Calculated properties

free-standing SLG, one impact of a neutral 50 eV Ar atom, normal incidence, impact parameters 0.76 Å and 0.86 Å to two topmost C atoms, T = 0 K by RPBE on r²SCAN geometries (remark: not checked against measurements; one trajectory, not a mean) → lasting energy change (of the relaxed slab and whatever left it, at rest, over the untouched slab and the free projectile) 9.81 eV